Compound  System  Method  Remark  O 1s core-level shift (CLS) from the line of O bound to Mo in gas-phase MoO$_2$Cl$_2$ [eV]
amorphous InGaZnO4 with 6.9 OH per nm²  O atom (in ClMoO2; bonded to Mo; accepting an H bond from O; one of 2 alike) of the adsorbed product of the step O-H* + MoO2Cl2 → O-MoO2Cl* + HCl, coverage 0.86 per nm²  HSE06 ΔSCF on r²SCAN+rVV10 geometries  not checked against measurements; one small patch, and a learned potential made the glass; the surface is metastable, as it has a lower form; the product may have lower forms; less sure, as electrons probably drifted into a level that the hole pulls down  -2.40